Simulation summary

CC(O)CHCO adsorbed on Rh(211); rev-vdW-DF2; d(C_ads–Rh_surf), shortest 1.94 Å; d(O_ads–Rh_surf), shortest 2.15 Å; maximum C–C bond distance in the adsorbate 1.45 Å; longest C-O bond length in the adsorbate 1.32 Å; C–H bond distance in the adsorbate 1.09 Å